compound & space group & system & theory & result \\
\hline
InGeP & P6$_{3}$mc & -1.5% biaxial strain in the (11-20) plane & DFT-HSE06 & calculated band gap 0.00 eV \\
ordered ZnTe$_{0.25}$S$_{0.25}$Se$_{0.5}$ & Cm & -1.2% uniaxial strain along [010] & DFT-PBEsol & energy relative to the unstrained structure 0.987 meV atom⁻¹; uniaxial stress σ (positive in tension) -0.992 GPa \\
TiSiC$_{2}$ & P-4m2 & - & DFT-PBEsol & formation energy -0.04 eV atom⁻¹ \\
Mg$_{5}$PbSSe$_{5}$ & R3 & - & B3LYP & calculated E$_{g}$ (direct) 3.330 eV \\